First-principles data

When ScHf5N5 in C2/m is calculated with DFT-LDA, the bulk modulus B0 is 256 GPa.
When Rb2Pb2Ge2O7 in P-3m1 is calculated with r2SCAN+rVV10, the total magnetic moment per atom is 0.00 μB per atom.